DFT results

HSE06 gives Ba3CrN3 in #63 a theoretical band gap of 0.11 eV. r2SCAN predicts that ZrIrZn in #63 has a states at the Fermi level per eV per atom of its element (Zr 4d) of 0.49, a states at the Fermi level per eV per atom of its element (Ir 5d) of 0.20 and a states at the Fermi level per eV per atom of its element (Zn 3d) of 0.009.